Crystal; Case; Theory; Remark; Stable charge with the Fermi level at the VBM of amorphous La2O3 [e]; Stable charge with the Fermi level at the CBM of amorphous La2O3 [e]
an O vacancy near the interface of amorphous La2O3 on amorphous SiO2; 1.6 Å into the amorphous SiO2 from interface 1; HSE; "one site in one model; shallow levels aren't counted; the defect moves or rebonds away from this site"; 2; 0.00
near-interfacial V_O in an amorphous La2O3/HfO2 bilayer, both layers amorphous; 1.2 Å from interface 1 in a-La2O3, coordinated by 1 Hf and 3 La; HISS; "one site in one model; shallow levels aren't counted; includes a wider rearrangement of the stack; a lower structure may be missing"; 2; -2